First-principles data

| Compound | System | Theory | Spin-up minus spin-down electron count in the atom's Voronoi cell [electrons] |
|---|---|---|---|
| 4H-CSi | Be_Si-H_i complex, 4H polytype, charge 0, spin 1/2, on the quasi-cubic site of Si, about C1 symmetry, nucleus: Si with 4 C at 1.87 to 1.90 Å, 1.87 Å from the atom with the most spin | r²SCAN on HSE06 geometries | 0.003 |
| baddeleyite-type HfO2 | W_Hf-Y_Hf complex, charge -1, spin 1, about C1 symmetry, nucleus: Hf with 7 O at 2.04 to 2.23 Å, 3.4 Å from the atom with the most spin | r²SCAN on HSE06 geometries | 0.005 |